Computed values

- breakdown of CH$_3$N(C)CH already adsorbed on tungsten (110) into CH$_3$NC* and CH*: RPBE//rev-vdW-DF2 activation energy (E$_a$) relative to the adsorbed reactant state 0.52 eV
- BF* → B* + F* on B-precovered Mo(110) (23.2 B atoms/nm²), 1.12 nm² surface supercell: optB88-vdW//rev-vdW-DF2 (remark: the same calculation in rev-vdW-DF2 missed its lab check on clean surfaces' barriers; the barrier may be too high, as the path starts above the reactants' lowest state) activation energy (E$_a$) relative to the adsorbed reactant state 1.37 eV, reverse barrier referenced to the products adsorbed separately 1.39 eV, ΔE$_a$,app (covered − clean), with gas-phase reference states -0.31 eV
- HN(CH$_3$)$_2$* dissociation to N(CH$_3$)$_2$* + H* on Si-terminated RhSi(011), a MnP-type structure indexed with b < a < c: RPBE//rev-vdW-DF2 activation energy (E$_a$) relative to the adsorbed reactant state 0.91 eV, transition-state energy referenced to the vapor-phase reactant 0.10 eV
- SiFI$_2$* → SiFI* + I* on Ru/Si-terminated RuSi(110) with the CsCl structure: RPBE//rev-vdW-DF2 activation energy (E$_a$) relative to the adsorbed reactant state 0.36 eV
- the reaction H2* → 2 H* on Ru(0001) precovered with 1.3 (EtCp) per nm², 1.59 nm² cell: optB88-vdW//rev-vdW-DF2 (remark: the same calculation in rev-vdW-DF2 missed its lab check on clean surfaces' barriers; an adsorbed state may be short-lived) activation energy (E$_a$) relative to the adsorbed reactant state 0.05 eV
- B–H bond cleavage in adsorbed BH on Co(0001), leaving B* and H*: optB88-vdW//rev-vdW-DF2 (remark: the same calculation in rev-vdW-DF2 missed its lab check) activation energy (E$_a$) relative to the adsorbed reactant state 0.74 eV
- decomposition of surface-bound CH$_2$OH to surface-bound HCHO and hydrogen adatom on Rh(211): r2SCAN+rVV10//rev-vdW-DF2 (remark: the same calculation in rev-vdW-DF2 missed its lab check; the slab's lower magnetic state isn't used) activation energy (E$_a$) relative to the adsorbed reactant state 0.61 eV
- reaction AlH3(N(CH3)3)* → AlH3* + N(CH3)3* on Al/Ni-terminated NiAl(110) precovered with 3.7 (Cp) per nm², 1.64 nm² surface supercell: optB88-vdW//rev-vdW-DF2 (remark: the same calculation in rev-vdW-DF2 missed its lab check on clean surfaces' barriers; only an estimate, as no saddle converged) activation energy (E$_a$) relative to the adsorbed reactant state 0.60 eV, transition-state energy referenced to the vapor-phase reactant -0.40 eV
- surface decomposition of CH$_3$CHCH$_2$* to CH$_3$CHCH* + H* on the Al termination of RuAl(100): optB88-vdW//rev-vdW-DF2 (remark: the same calculation in rev-vdW-DF2 missed its lab check) activation energy (E$_a$) relative to the adsorbed reactant state 1.26 eV, transition-state energy referenced to the vapor-phase reactant 0.30 eV
- dissociation of adsorbed SiF$_2$N(CH$_3$)$_2$ into adsorbed N(CH$_3$)$_2$ and SiF$_2$ on the Si-terminated TaSi$_2$(10$\bar{1}$2) surface: rev-vdW-DF2 (remark: this method missed its lab check) activation energy (E$_a$) relative to the adsorbed reactant state 0.79 eV
- surface reaction Ta(HBr)(NH$_2$)Br* → Ta(NH$_2$)Br* + HBr* on the N termination of ε-phase TaN(10$\bar{1}$1): optB88-vdW//rev-vdW-DF2 (remark: the same calculation in rev-vdW-DF2 missed its lab check) activation energy (E$_a$) relative to the adsorbed reactant state 0.08 eV
- dissociation of Ti(CH$_3$CH(CH$_3$)OH)(NH)* into Ti(NH)* and CH$_3$CH(CH$_3$)OH* on N/Ti-terminated TiN(100): r2SCAN+rVV10//rev-vdW-DF2 (remark: the same calculation in rev-vdW-DF2 missed its lab check) activation energy (E$_a$) relative to the adsorbed reactant state 0.95 eV
- AlH$_2$(N(CH$_3$)$_3$)* → AlH$_2$* + N(CH$_3$)$_3$* on the Al-terminated Al$_3$Ti(110) surface: RPBE//rev-vdW-DF2 activation energy (E$_a$) relative to the adsorbed reactant state 0.49 eV
- *CH$_2$CCCHCHC → *CHCCCHCHC + *H on the Al/Ir-terminated IrAl(110) facet: rev-vdW-DF2 (remark: this method missed its lab check) activation energy (E$_a$) relative to the adsorbed reactant state 1.25 eV
- surface decomposition of PH$_3$* to PH$_2$* + H* on the Si termination of Mo$_3$Si(110): r2SCAN+rVV10//rev-vdW-DF2 (remark: the same calculation in rev-vdW-DF2 missed its lab check) activation energy (E$_a$) relative to the adsorbed reactant state 0.46 eV, transition-state energy referenced to the vapor-phase reactant -0.95 eV
- HfN(100) surface step CH$_3$N(a) → CH$_3$(a) + N(a) (Hf/N-terminated face): rev-vdW-DF2 (remark: this method missed its lab check; the program warned about an electronic state) activation energy (E$_a$) relative to the adsorbed reactant state 2.05 eV
- surface decomposition of CH$_3$O* to HCHO* + H* on the Si termination of NiSi$_2$(111): RPBE//rev-vdW-DF2 (remark: the barrier may be too low, as DFT didn't follow the whole path) activation energy (E$_a$) relative to the adsorbed reactant state 1.85 eV
- the reaction Ir(MeCp)* → Ir* + (MeCp)* on Ir(211): r2SCAN+rVV10//rev-vdW-DF2 (remark: the same calculation in rev-vdW-DF2 missed its lab check; DFT didn't follow the whole path; the saddle is mainly another motion than the bond's breaking) activation energy (E$_a$) relative to the adsorbed reactant state 1.53 eV
- the reaction MoOBr* → MoO* + Br* on Si-terminated hexagonal MoSi2(10-11): r2SCAN+rVV10//rev-vdW-DF2 (remark: the same calculation in rev-vdW-DF2 missed its lab check; the surface itself rearranges) activation energy (E$_a$) relative to the adsorbed reactant state 0.80 eV
- elementary step *AlH(Me-amd) → *AlH + *Me-amd on Ni(111), Me-amd: N,N'-dimethylacetamidinate: r2SCAN+rVV10//rev-vdW-DF2 (remark: the same calculation in rev-vdW-DF2 missed its lab check) activation energy (E$_a$) relative to the adsorbed reactant state 0.33 eV
- HF* → F* + H* on Al-terminated θ-CuAl$_2$(001): RPBE//rev-vdW-DF2 (remark: the saddle is mainly another motion than the bond's breaking) activation energy (E$_a$) relative to the adsorbed reactant state 0.01 eV, transition-state energy referenced to the vapor-phase reactant 0.01 eV
- dissociation step *CNH$_2$ → *NH$_2$ + *C on the (110) facet of CoAl terminated by both Al and Co: r2SCAN+rVV10//rev-vdW-DF2 (remark: the same calculation in rev-vdW-DF2 missed its lab check; the slab's lower magnetic state isn't used) activation energy (E$_a$) relative to the adsorbed reactant state 1.69 eV
- Mo(NH)Cl$_3$* → MoNCl$_3$* + H* on the Mo/N-terminated β-Mo$_2$N(001) surface: r2SCAN+rVV10//rev-vdW-DF2 (remark: the same calculation in rev-vdW-DF2 missed its lab check; the program warned about an electronic state) activation energy (E$_a$) relative to the adsorbed reactant state 1.08 eV
- the reaction Al(CH3)2(Cp)* → Al(CH3)2* + (Cp)* on Al-terminated Al3Ta(110): RPBE//rev-vdW-DF2 (remark: the barrier may be far too high, as the path may not begin at the reactant's lowest pose) activation energy (E$_a$) relative to the adsorbed reactant state 0.32 eV, transition-state energy referenced to the vapor-phase reactant 0.15 eV